Simulation summary

DD-PBE0 on HSE06 geometries predicts that substitutional Ir on the Al site (Ir_Al) in AlN (charge -2, spin 1, about C3v symmetry, nucleus: N with 4 Al at 1.87 to 1.92 Å, 3.44 Å from the atom with the most spin, mean of 6 alike) has a ¹⁴N Fermi contact hyperfine constant of 0.82 MHz, a ¹⁴N anisotropic hyperfine constant b (A∥ = a + 2b) of 0.28 MHz, a ¹⁴N quadrupole coupling constant e²qQ/h of -0.15 MHz and a spin density integrated over the atom's Voronoi cell of 0.010 electrons. DFT-HSE06 predicts that a pair made of substitutional Mg on the B site and N on the B site (Mg_B–N_B) in hexagonal BN (at the measured lattice, charge +2, spin 1/2, about C1 symmetry, nucleus: N with 2 B at 1.39 to 1.42 Å and 1 Mg at 1.94 Å, 2.66 Å from the atom with the most spin) has a ¹⁴N Fermi contact hyperfine constant of 31.3 MHz, a ¹⁴N anisotropic hyperfine constant b (A∥ = a + 2b) of 8.53 MHz, a ¹⁴N quadrupole coupling constant e²qQ/h of -1.81 MHz, a η_Q of 0.62, a spin density integrated over the atom's Voronoi cell of 0.160 electrons and a s contribution to the site's PAW-sphere spin magnetisation of 0.013 electrons. DFT-HSE06 predicts that B on Ga's site next to F on N's site in wurtzite GaN [P63mc] (charge +1, spin 1/2, about C1 symmetry, nucleus: N with 4 Ga at 1.93 to 1.96 Å, 1.96 Å from the atom with the most spin) (remark: this charge is never the stable one) has a ¹⁴N Fermi contact hyperfine constant of 39.7 MHz, a ¹⁴N anisotropic hyperfine constant b (A∥ = a + 2b) of 3.17 MHz, a ¹⁴N quadrupole coupling constant e²qQ/h of 0.41 MHz, a η_Q of 0.73, a spin density integrated over the atom's Voronoi cell of 0.075 electrons and a s contribution to the site's PAW-sphere spin magnetisation of 0.013 electrons.